formula & system & theory & internuclear distance of the scissile Ge–H bond to the leaving group [Å] & imaginary frequency (absolute value) [cm⁻¹] & Ge-F distance (forming bond) [Å] & entering group–reaction centre–leaving group angle [degrees] \\
\hline
transition state in the aqueous cleavage of the Ge-H bond of Ge(GeH3)3-H (a cluster model of germanium) by F⁻ with NH4⁺ & 3 further explicit waters, etchant at 1 mol/L, its parts already together, direct path with no adduct; at this point: Ge-F forms, Ge-H breaks and H transfer & B3LYP-D4/C-PCM & 1.976 & 531 & 2.019 & 177 \\